HSE06@PBE predicts that O3SrZr (Imma, orthorhombic) (sheared by +2.4% between the [010] and [001] axes) has a calculated smallest direct gap of 5.637 eV.